Calculated properties

Within PET-OMat-S (machine-learned potential), InGa<sub>2</sub>AlAs<sub>4</sub> [I-4] is found to have a formation energy of -0.33 eV per atom.
Within DFT (PBEsol), In4AlP5 [I-4m2] is found to have a volume of 24.3 Å³ per atom.
Au<sub>5</sub>Al [P4/mmm] ((001) in-plane biaxial strain of -0.8%) was studied in MS0 (remark: doubtful), where its energy relative to the unstrained cell equals 1.134 meV/atom.
EuMgBi<sub>2</sub> [I4/mmm] was studied in PBEsol+SOC (remark: doubtful: the average over energy may be far from the value at the Fermi level itself, and can even change the other way), where its density of states within about 0.2 eV of the Fermi level equals 1.176 states/eV per atom.
Ta4ZnSnC2 [P-6m2] was studied in RPA@r²SCAN, where its formation energy equals -0.43 eV per atom.
HfTi<sub>2</sub>Cu<sub>4</sub>Si<sub>4</sub> [Imm2] ((010) in-plane biaxial strain of +1%) was studied in CHGNet 0.3.0 (machine-learned potential), where its energy relative to the unstrained cell equals 1.330 meV/atom and its mean in-plane stress, positive in tension equals 1.490 GPa.
Within GLLB-SC, PbHgSSe [P3m1] is found to have a calculated smallest direct gap of 1.358 eV.
Zn<sub>2</sub>SSe [R3m] was studied in PBE0@PBE, where its calculated band gap equals 3.31 eV.
In the lab, BaZnSb2 (SrZnBi2 type, I4/mmm) shows a density of 6.12 g/cm³ (single crystal, X-ray density, X-ray diffraction). Within DFT (r2SCAN), BaZnSb<sub>2</sub> [P4/nmm] is found to have a lattice constant a of 4.470 Å, a lattice constant c of 12.18 Å, a density of 6.091 g/cm³, a mean distance to the nearest neighbour of 3.057 Å, a shortest distance from Ba to its first shell of neighbours of 3.564 Å and a longest distance from Ba to its first shell of neighbours of 3.947 Å.
Pd<sub>2</sub>In<sub>3</sub> [P6<sub>3</sub>/mmc] was studied in DFT (PBEsol) (remark: doubtful), where its density of states within about 0.2 eV of the Fermi level equals 0.478 states/eV per atom.
Within r²SCAN+rVV10, PbO [P6<sub>3</sub>mc] is found to have an energy relative to the P4/nmm structure of 247.7 meV/atom.
PbMnCdF<sub>6</sub> [P312] was studied in WC, where its net magnetic moment equals 0.56 μB per atom.